Cs<sub>3</sub>RbF<sub>4</sub> (Pm-3m, cubic)
functional: PBEsol
transverse acoustic velocity v<sub>T</sub> in polycrystalline form: 1.574 km s⁻¹
Debye characteristic temperature from elastic data: 178.2 K

SbAlSe<sub>3</sub> (P3m1, trigonal)
functional: PBE+D3(BJ)
lattice parameter a: 3.927 angstrom
lattice parameter c: 9.757 angstrom